First-principles data

* hydroxylated m-HfO₂(1̄11) slab with 2.3 singly coordinated and 2.3 bridge-bonded OH groups per nm² of surface, O atom (in C2H6HfO2; bonded to C and Hf, and to Hf of the surface) of the adsorbed product of the step O-H* + O-Hf(OMe)3* → (O)2Hf(OMe)2* + MeOH (earlier: Hf(OMe)4 monomer binds at O-H and loses OMe as MeOH), coverage 0.76 per nm²: HSE06 ΔSCF on r²SCAN+rVV10 geometries (remark: its lab check passed, but had no case like this; the product may have lower forms) E_B(O 1s) (adsorbate-free surface E_vac = 0, calibrated to one experimental line) 536.43 eV, O 1s relative binding energy (substrate line set to zero) 1.24 eV
* dried a-SiO₂ with strained, exposed Si atoms and 1.4 free OH groups per nm², surface O atom (bonded to 2 Si, and to Hf of the adsorbate; 0.6 Å below the adsorbate-free surface's top heavy atom) beside intact adsorbed HfCp(NMe2)3, coverage 0.69 per nm²: r²SCAN ΔSCF on r²SCAN+rVV10 geometries (remark: its lab check passed, but had no case like this; one small patch, and a learned potential made the glass; the surface is metastable, as it has a lower form; partly dissociated, with a bond stretched by over 18%) E_B(O 1s) (adsorbate-free surface E_vac = 0, calibrated to one experimental line) 537.02 eV, O 1s relative binding energy (substrate line set to zero) -1.15 eV, O 1s CLS in the initial-state approximation, relative to the substrate peak -0.21 eV, O 1s XPS shift due to final-state effects, measured from the substrate's own peak -0.94 eV
* bare a-Al₂O₃ surface, surface O atom (bonded to 2 Al, and to Hf of the adsorbate; 0.2 Å above the adsorbate-free surface's top heavy atom; one of 2 alike) beside reacted HfCl4 (split into Cl3Hf (on Al and O) and Cl (on Al)), coverage 0.90 per nm²: r²SCAN ΔSCF on r²SCAN+rVV10 geometries (remark: its lab check passed, but had no case like this; one small patch, and a learned potential made the glass; other products may be lower) E_B(O 1s) (adsorbate-free surface E_vac = 0, calibrated to one experimental line) 537.30 eV, O 1s relative binding energy (substrate line set to zero) 0.43 eV, O 1s CLS in the initial-state approximation, relative to the substrate peak 0.68 eV, O 1s XPS shift due to final-state effects, measured from the substrate's own peak -0.25 eV